Simulation summary

| crystal | space group | theory | remark | E_f [eV/atom] |
|---|---|---|---|---|
| Sr2AgCuO4 | C2/m | WC | doubtful: it includes the strain energy of another functional's geometry | -1.62 |
| La2NiCu | Amm2 | DFT-r2SCAN | - | -0.20 |